Calculated properties

IrMn₃Ti₂Hf₂ [Pmmm] by vdW-DF-cx (remark: doubtful: it includes the strain energy of another functional's geometry) → mixing energy relative to Hf₄Mn₃Ir and Ti₄Mn₃Ir in the Pmmm structure 42.02 meV atom⁻¹